DD-RSH-CAM gives interstitial Cu in MgZnO2 (space group Pmc21) (an ordered alloy) (remark: a lower state may be missing; less sure for a partly filled d or f shell; a charge may not be stable; the host's gap may be too wide; this method missed its lab check) a (2+/3+) thermodynamic transition level above the valence band edge of 0.07 eV and a (2+/3+) thermodynamic transition level below the conduction band edge of 5.66 eV.

DFT-r2SCAN predicts that a Ga atom (bonded to 4 O; 3.09 Å from the defect) at interstitial H (charge -1; as a hydroxyl; nearest metals In at 2.6 Å, In at 2.6 Å, In at 2.6 Å, Ga at 2.7 Å and Zn at 2.9 Å) in amorphous multicomponent oxide with In, Ga and Zn cations in a mole ratio of 5:1:6 (remark: not checked against measurements; a learned potential made the glass; it may ionize in a larger cell; metals trap two of the electrons, and in HSE06 such forms are almost never as stable as charge +1; includes a lasting rearrangement of the glass; without the cell's charged background, about 0.2 eV higher per unit of positive charge; with the core hole its sign may differ) has an initial-state gallium 1s core-electron binding energy minus its mean value in the film without defects of 0.44 eV and a change in the atom's initial-state Ga 1s binding energy on introducing the defect of 0.40 eV.

r2SCAN ΔSCF on r2SCAN+rVV10 geometries predicts that a surface O atom (bonded to Si, and to Sb of the adsorbate; 0.3 Å below the adsorbate-free surface's top heavy atom) beside the adsorbed product of the step O-H* + Sb(OEt)3 → O-Sb(OEt)2* + EtOH on α-cristobalite SiO₂(101) slab with single (Q3) silanols at a coverage of 4.9 nm⁻² (areal coverage of 0.61 per square nanometer) (remark: its lab check passed, but had no case like this; the product may have lower forms) has an initial-state component of the O 1s binding energy shift with respect to the substrate line of -0.33 eV.

DFT-r2SCAN gives the bound O–vacancy pair, with the vacancy on the C site, in C1 W2 (space group P3̄1m) (most favorable of the nonequivalent C sites, O surrounded by 4 W and 2 C atoms) a shortest O-W interatomic distance of 1.95 Å, a shortest O-C interatomic distance of 2.51 Å, an O distance to the closest unrelaxed W site (occupied sites only) of 1.71 Å and an O displacement from the center of the nearest C vacancy of 1.9 Å.

DFT-r2SCAN predicts that an unsaturated bond on a Ga atom bonded to three N atoms, close to the interface of SiO₂ on the polar faces of Al₀.₂₅Ga₀.₇₅N (0.6 Å into the Al0.25Ga0.75N from interface 1, the metal face, (0001), of Al0.25Ga0.75N against SiO2, total charge 0, reaction: among the atoms of Ga-Cl + H2O, a step that breaks Al-Cl and forms Al-O) (remark: one path at one site in one model; a more direct path may be much lower; may include a change elsewhere in the stack; not checked against measurements) has an Ea,rev of 1.86 eV.

binary-encounter-Bethe (BEB) theory on G0W0 levels//ωB97X-D3(BJ) predicts that gaseous MnOBr (name: bromooxomanganese) (remark: not checked against measurements; spin-contaminated) has a total electron-impact ionization cross section Q_ion(100 eV) of 9.00 Å², a total electron-impact ionization cross section Q_ion(200 eV) of 7.43 Å², a total electron-impact ionization cross section Q_ion(500 eV) of 4.58 Å² and a total electron-impact ionization cross section Q_ion(1000 eV) of 2.84 Å².

rev-vdW-DF2 gives subsurface interstitial Si under the Nb(110) surface (1.6 Si atoms/nm², most stable site 2.15 to 4.3 Å deep) (remark: metastable, as a structure with a displaced host atom lies lower) a ν_min(Si) (lowest of 3 modes, fixed host) of 358 1/cm, a second lowest of the three Si normal-mode frequencies in a rigid host of 373 1/cm and a Si vibrational frequency (highest of three modes, frozen lattice) of 500 1/cm.

optB88-vdW//rev-vdW-DF2 predicts that the reaction HCl* → Cl* + H* on Ru/Si-terminated CsCl-type RuSi(110) precovered with 8.2 Cl per nm² (in-plane cell area 0.97 nm²) (remark: not checked against measurements; the surface itself rearranges; the layer rearranges into a higher form than its reference, and a lower one may exist; the layer rearranges into a lower form than its reference; the layer has a lower arrangement that the search missed; the search may have missed a lower arrangement of the layer) has a ΔEr (each adsorbed species calculated separately) of 0.39 eV.

ωB97X-D3(BJ) predicts that an intermediate complex in the gas-phase addition reaction of MoOCl₃ with BCl₃ giving Mo(BCl₂O)Cl₄ (doublet (S = 1/2), with the breaking bond not yet broken and the forming bond already formed) has a B-Cl bond length (bond that breaks during the reaction) of 1.99 Å, a MBO(B–Cl) for the bond broken during the reaction of 0.70, a distance between the Mo and Cl atoms that become bonded in the reaction of 2.52 Å, a MBO of the Mo–Cl bond that forms in the reaction of 0.62, a distance between the B and O atoms that become bonded in the reaction of 1.52 Å and a MBO of the B–O bond that forms in the reaction of 0.79.

DFT-r2SCAN gives the sulfur–vacancy complex (S(C)–V(C)) in 4H-SiC (space group P6₃mc) (4H polytype, charge +2, on the C site with 4 Si at 1.89 Å and the C site with 4 Si at 1.88 to 1.90 Å, atom: Si with 2 C at 1.87 Å, 1 S at 2.39 Å and 1 Si at 2.42 Å, 1.6 Å from the defect) a ground-state Bader charge of Si of 1.57 e and a defect-induced change in the Bader charge on silicon of -1.16 e.

HSE06 ΔSCF on r2SCAN geometries gives zirconium substituting for gallium in zinc-blende GaP (space group F4̄3m) (charge +1, atom: Ga with 4 P at 2.35 to 2.38 Å, 3.9 Å from the defect) (remark: such values missed their lab check, which had only other elements; one k-point can split like atoms by about 0.3 eV) a Ga 2p binding energy shift with respect to the pristine bulk of 0.34 eV.

r2SCAN ΔSCF gives an oxygen divacancy (V(O)–V(O)) in wurtzite BeO (space group P6₃mc) (charge 0, atom: Be with 2 O at 1.65 Å, 1.6 Å from the defect) (remark: such values missed their lab check, which had only other elements; functionals differ on Be's initial-state shifts) an initial-state contribution to the Be 1s core-level shift relative to the perfect crystal of 0.27 eV and a core-hole screening component of the beryllium 1s XPS chemical shift vs. the defect-free crystal of -1.36 eV.